DFT results

one gallium atom on an unsupported 1H-phase WS2 monolayer with one sulfur vacancy on the upper side by rev-vdW-DF2 on r2SCAN+rVV10 geometries (remark: not checked against measurements) → barrier to pass through the sheet from where it lands (from above) 5.86 eV, barrier to pass through the sheet from where it lands (from below) 5.32 eV
single Fe atom on freestanding graphene with a divacancy reconstructed into three pentagons and three heptagons by HSE06+rVV10 on r2SCAN+rVV10 geometries (remark: not checked against measurements; assumes that the spin changes freely) → barrier to pass through the sheet from where it lands 3.27 eV